Calculated properties

crystal & system & functional & remark & result \\
\hline
substitutional Cl at the O site in a-InGaZnO with In:Ga:Zn = 5:1:6 & site: O, original first shell: 3 Zn at 1.94/1.97/2.03 Å + 1 In at 2.10 Å & r2SCAN & a learned potential made the glass; not checked against measurements; one site in one model & energy of the oxygen vacancy filling reaction with half a molecule of Cl$_{2}$ (defect charge 0 unfilled and +1 filled, Fermi level at the conduction band minimum, negative if favoured) -2.50 eV; energy of the oxygen vacancy filling reaction with half a molecule of Cl$_{2}$ (defect charge +2 unfilled and +1 filled, Fermi level at the conduction band minimum, negative if favoured) -1.43 eV \\
substitutional Cl at the O site in a-InGaZnO with In:Ga:Zn = 3:1:1 & per-site values, averaged & DD-PBE0 & a learned potential made the glass; not checked against measurements & energy of the oxygen vacancy filling reaction with half a molecule of Cl$_{2}$ (defect charge 0 unfilled and +1 filled, Fermi level at the conduction band minimum, negative if favoured) -1.62 eV; energy of the oxygen vacancy filling reaction with half a molecule of Cl$_{2}$ (defect charge +2 unfilled and +1 filled, Fermi level at the conduction band minimum, negative if favoured) -1.91 eV \\
Cl_O defect in amorphous InGaZnO$_{4}$ with a low mass density of 5.24 g cm⁻³ & oxygen site, original nearest neighbors: Ga 1.82 Å, Zn 1.90 Å, In 2.11 Å & HSE06 (relaxed in HSE06) & a learned potential made the glass; not checked against measurements; one site in one model & energy of the oxygen vacancy filling reaction with half a molecule of Cl$_{2}$ (defect charge 0 unfilled and +1 filled, Fermi level at the conduction band minimum, negative if favoured) -1.70 eV; energy of the oxygen vacancy filling reaction with half a molecule of Cl$_{2}$ (defect charge +2 unfilled and +1 filled, Fermi level at the conduction band minimum, negative if favoured) -2.72 eV \\
substitutional fluorine impurity (F_O) in an amorphous oxide of In and Zn in the atomic ratio 1:1 & O site with Zn–O = 1.96 Å and In–O = 2.02, 2.14 Å before defect formation & HISS & a learned potential made the glass; not checked against measurements; one site in one model & energy of the oxygen vacancy filling reaction with half a molecule of F$_{2}$ (defect charge 0 unfilled and +1 filled, Fermi level at the conduction band minimum, negative if favoured) -4.68 eV; energy of the oxygen vacancy filling reaction with half a molecule of F$_{2}$ (defect charge +2 unfilled and +1 filled, Fermi level at the conduction band minimum, negative if favoured) -4.89 eV \\
substitutional N at the O site in a-InGaZnO with In:Ga:Zn = 4:1:1 & in place of an O atom that was bonded to four In atoms at 2.05, 2.18, 2.26 and 2.46 Å & r2SCAN & a learned potential made the glass; not checked against measurements, and a related check on crystals missed; one site in one model & energy of the oxygen vacancy filling reaction with half a molecule of N$_{2}$ (defect charge 0 unfilled and -1 filled, Fermi level at the conduction band minimum, negative if favoured) 1.17 eV; energy of the oxygen vacancy filling reaction with half a molecule of N$_{2}$ (defect charge +2 unfilled and -1 filled, Fermi level at the conduction band minimum, negative if favoured) 2.68 eV \\
N on O's site in amorphous In-Ga-Zn oxide (In:Ga:Zn = 2:3:1) & at an O site originally bonded to Ga at 1.91 Å, Zn at 1.95 Å, Zn at 1.98 Å, In at 2.20 Å & r2SCAN & a learned potential made the glass; not checked against measurements, and a related check on crystals missed; one site in one model & energy of the oxygen vacancy filling reaction with half a molecule of N$_{2}$ (defect charge 0 unfilled and -1 filled, Fermi level at the conduction band minimum, negative if favoured) -0.27 eV; energy of the oxygen vacancy filling reaction with half a molecule of N$_{2}$ (defect charge +2 unfilled and -1 filled, Fermi level at the conduction band minimum, negative if favoured) -0.68 eV \\
Cl on O's site in amorphous In-Ga-Zn oxide (In:Ga:Zn = 1:3:6) & at an O site originally bonded to Ga at 1.84 Å, Zn at 1.99 Å, Zn at 2.01 Å, Zn at 2.07 Å & HISS & a learned potential made the glass; not checked against measurements; one site in one model & energy of the oxygen vacancy filling reaction with half a molecule of Cl$_{2}$ (defect charge 0 unfilled and +1 filled, Fermi level at the conduction band minimum, negative if favoured) -2.05 eV; energy of the oxygen vacancy filling reaction with half a molecule of Cl$_{2}$ (defect charge +2 unfilled and +1 filled, Fermi level at the conduction band minimum, negative if favoured) -2.75 eV \\
N on O's site in amorphous In-Ga-Zn oxide (In:Ga:Zn = 1:2:1) & at an O site originally bonded to Zn at 1.99 Å, In at 2.16 Å, Ga at 2.18 Å, In at 2.23 Å & r2SCAN & a learned potential made the glass; not checked against measurements, and a related check on crystals missed; one site in one model & energy of the oxygen vacancy filling reaction with half a molecule of N$_{2}$ (defect charge 0 unfilled and -1 filled, Fermi level at the conduction band minimum, negative if favoured) 0.41 eV; energy of the oxygen vacancy filling reaction with half a molecule of N$_{2}$ (defect charge +2 unfilled and -1 filled, Fermi level at the conduction band minimum, negative if favoured) 0.06 eV \\
substitutional Cl at the O site in a-InGaZnO with In:Ga:Zn = 2:1:1 & in place of an O atom that was bonded to four In atoms at 2.10, 2.17, 2.19 and 2.38 Å & HSE06 (relaxed in HSE06) & a learned potential made the glass; not checked against measurements; one site in one model & energy of the oxygen vacancy filling reaction with half a molecule of Cl$_{2}$ (defect charge 0 unfilled and +1 filled, Fermi level at the conduction band minimum, negative if favoured) -1.67 eV; energy of the oxygen vacancy filling reaction with half a molecule of Cl$_{2}$ (defect charge +2 unfilled and +1 filled, Fermi level at the conduction band minimum, negative if favoured) -2.44 eV \\
substitutional nitrogen impurity (N_O) in an amorphous oxide of In and Ga in the atomic ratio 1:1 & 4-fold O site, pre-defect distances 1.98/2.04 Å to Ga and 2.16/2.54 Å to In & r2SCAN & a learned potential made the glass; not checked against measurements, and a related check on crystals missed; one site in one model & energy of the oxygen vacancy filling reaction with half a molecule of N$_{2}$ (defect charge 0 unfilled and -1 filled, Fermi level at the conduction band minimum, negative if favoured) -0.38 eV; energy of the oxygen vacancy filling reaction with half a molecule of N$_{2}$ (defect charge +2 unfilled and -1 filled, Fermi level at the conduction band minimum, negative if favoured) -0.27 eV \\
N on O's site in amorphous In-Ga-Zn oxide (In:Ga:Zn = 3:1:2) & at an O site originally bonded to In at 2.08 Å, In at 2.16 Å, In at 2.20 Å, In at 2.28 Å & r2SCAN & a learned potential made the glass; not checked against measurements, and a related check on crystals missed; one site in one model & energy of the oxygen vacancy filling reaction with half a molecule of N$_{2}$ (defect charge 0 unfilled and -1 filled, Fermi level at the conduction band minimum, negative if favoured) 0.33 eV; energy of the oxygen vacancy filling reaction with half a molecule of N$_{2}$ (defect charge +2 unfilled and -1 filled, Fermi level at the conduction band minimum, negative if favoured) 0.16 eV \\
substitutional nitrogen impurity (N_O) in an amorphous oxide of In and Zn in the atomic ratio 2:1 & O site, d(In–O) = 2.09, 2.09, 2.12 Å in the defect-free cell & DD-PBE0 & a learned potential made the glass; not checked against measurements, and a related check on crystals missed; one site in one model; includes a lasting rearrangement of the glass & energy of the oxygen vacancy filling reaction with half a molecule of N$_{2}$ (defect charge 0 unfilled and -1 filled, Fermi level at the conduction band minimum, negative if favoured) 1.50 eV; energy of the oxygen vacancy filling reaction with half a molecule of N$_{2}$ (defect charge +2 unfilled and -1 filled, Fermi level at the conduction band minimum, negative if favoured) 2.06 eV \\
F on O's site in amorphous In-Ga oxide (In:Ga = 3:1) & at an O site originally bonded to Ga at 1.91 Å, In at 2.20 Å, In at 2.21 Å, In at 2.33 Å & HSE06 (relaxed in HSE06) & a learned potential made the glass; not checked against measurements; one site in one model & energy of the oxygen vacancy filling reaction with half a molecule of F$_{2}$ (defect charge 0 unfilled and +1 filled, Fermi level at the conduction band minimum, negative if favoured) -4.65 eV; energy of the oxygen vacancy filling reaction with half a molecule of F$_{2}$ (defect charge +2 unfilled and +1 filled, Fermi level at the conduction band minimum, negative if favoured) -3.85 eV \\
F on O's site in amorphous In2O3 & at an O site originally bonded to In at 2.09 Å, In at 2.10 Å, In at 2.17 Å & HSE06 (relaxed in HSE06) & a learned potential made the glass; not checked against measurements; one site in one model & energy of the oxygen vacancy filling reaction with half a molecule of F$_{2}$ (defect charge 0 unfilled and +1 filled, Fermi level at the conduction band minimum, negative if favoured) -5.10 eV; energy of the oxygen vacancy filling reaction with half a molecule of F$_{2}$ (defect charge +2 unfilled and +1 filled, Fermi level at the conduction band minimum, negative if favoured) -4.30 eV \\
substitutional N at the O site in a-InGaZnO with In:Ga:Zn = 1:1:4 & site: O, original first shell: 3 Zn at 1.91/1.95/1.96 Å + 1 In at 2.18 Å & HISS & a learned potential made the glass; not checked against measurements, and a related check on crystals missed; one site in one model & energy of the oxygen vacancy filling reaction with half a molecule of N$_{2}$ (defect charge 0 unfilled and -1 filled, Fermi level at the conduction band minimum, negative if favoured) 0.22 eV; energy of the oxygen vacancy filling reaction with half a molecule of N$_{2}$ (defect charge +2 unfilled and -1 filled, Fermi level at the conduction band minimum, negative if favoured) -0.67 eV \\
N on O's site in amorphous In-Zn oxide (In:Zn = 1:2) & at an O site originally bonded to Zn at 1.88 Å, Zn at 1.92 Å, Zn at 1.94 Å, Zn at 2.12 Å & DD-PBE0 & a learned potential made the glass; not checked against measurements, and a related check on crystals missed; one site in one model & energy of the oxygen vacancy filling reaction with half a molecule of N$_{2}$ (defect charge 0 unfilled and -1 filled, Fermi level at the conduction band minimum, negative if favoured) 0.78 eV; energy of the oxygen vacancy filling reaction with half a molecule of N$_{2}$ (defect charge +2 unfilled and -1 filled, Fermi level at the conduction band minimum, negative if favoured) 0.96 eV \\